{"formula": "cubic Mn₃Co₄Ge", "sg": "Im3̄m, no. 229", "xc": "r2SCAN", "net magnetic moment [μB per atom]": 1.63}
{"formula": "trigonal Cd₂AuGaO₄", "sg": "P3̄m1, no. 164", "xc": "r2SCAN", "net magnetic moment [μB per atom]": 0.02}
{"formula": "tetragonal Ni₂MnIn", "sg": "I4/mmm, no. 139", "lab value": "Ni2MnIn (Fm-3m): saturation moment per atom 1.1 μB", "xc": "r2SCAN", "net magnetic moment [μB per atom]": 1.23}
{"formula": "tetragonal MnCo₄Ga₂Al", "sg": "P4/mmm, no. 123", "xc": "r2SCAN", "formation energy [eV per atom]": -0.28}
{"formula": "Mn2RuBr7", "sg": "C2/m", "case": "double counting: following, kelvin: 600", "xc": "PBEsol+DMFT at 600 K", "magnetic ions' share of the states at the poorer edge of that gap [%]": 74}
{"formula": "orthorhombic Ca₅Te₃O₁₄", "sg": "Cmce, no. 64", "xc": "r2SCAN", "electronic permittivity by r2SCAN": 3.57}
{"formula": "tetragonal BeCN₂", "sg": "I4̄2d, no. 122", "xc": "PBE", "formation energy [eV per atom]": -0.42}
{"formula": "rhombohedral YAg₂BiSe₄", "sg": "R3̄m, no. 166", "xc": "r2SCAN+rVV10", "energy above competing phases [meV/atom]": 18}
{"formula": "TiCoSi", "sg": "Pnma", "case": "no spin", "xc": "r2SCAN", "density [g/cm³]": 5.84, "cohesive energy [eV/atom]": 5.45, "states at Fermi level [per eV per atom]": 0.78}
{"formula": "CsTlBa2I6", "sg": "R3", "xc": "PBE", "net magnetic moment [μB per atom]": 0.00}
{"formula": "orthorhombic UCoB₄", "sg": "Pbam, no. 55", "xc": "r2SCAN", "volume [Å³ per atom]": 9.6}
{"formula": "Rb2HfTeO6", "sg": "Fm-3m", "xc": "r2SCAN", "net magnetic moment [μB per atom]": 0.00}
{"formula": "KGdGeSe4", "sg": "P21", "xc": "PBE", "volume [Å³ per atom]": 30.8}
{"formula": "AlSb2Te2Cl4", "sg": "P-1", "xc": "HSE06", "calculated band gap [eV]": 1.18}
{"formula": "orthorhombic LiMnVO₄", "sg": "Cmcm, no. 63", "xc": "r2SCAN", "spin polarisation of a current along its best direction [%]": 0.0, "largest altermagnetic splitting [eV]": 0.00, "mean altermagnetic splitting [eV]": 0.000, "lead of the best altermagnetic order over the best other [meV per magnetic atom]": -5.6}
{"formula": "tetragonal LiYBe₂O₄", "sg": "I4̄, no. 82", "xc": "r2SCAN", "shear modulus [GPa]": 76, "Young's modulus [GPa]": 196}